DFT results

crystal & symmetry & system & theory & remark & result \\
\hline
AuCu I & - & Mo at the Cu position, 1 in every 16 substituted & vdW-DF2 & - & density of states within about 0.4 eV of the Fermi level 0.389 states/eV per atom \\
Y3Ni6Al2 & Im-3m & Sn substituting for Al, 1 in 8 & HSEsol & - & density of states within about 0.4 eV of the Fermi level 0.415 states/eV per atom \\
TiNbC & R3m & - & AM05 & - & density of states within about 0.4 eV of the Fermi level 0.749 states/eV per atom \\
Ca4ZnO5 & I4 & - & GGA-PBEsol & - & mean electron mass 0.41 m_e \\
Pd2Te3 & R-3 & neutral N interstitial, 40-atom cell, Pd-rich & rev-vdW-DF2 & doubtful: it includes the strain energy of another functional's geometry & defect formation energy 2.93 eV \\
AgNCO & Cmcm & Si substituting for O, 8.33% Si & r2SCAN+rVV10 & - & lattice constant a 3.723 Å; lattice constant b 10.88 Å; lattice constant c 5.796 Å; mean distance from the doped site to its nearest neighbour 1.737 Å; change in volume per atom 2.673 % \\
CuBiMo2O8 & No. 1 & neutral Bi-on-Mo antisite (5-fold site), calculated in a cell of 36 atoms & HSE & doubtful & calculated widest gap near the Fermi level 2.238 eV \\
Na2AgTlF6 & No. 146 & In at the Tl position, 1 in every 4 substituted & WC & doubtful & calculated widest gap near the Fermi level 1.113 eV \\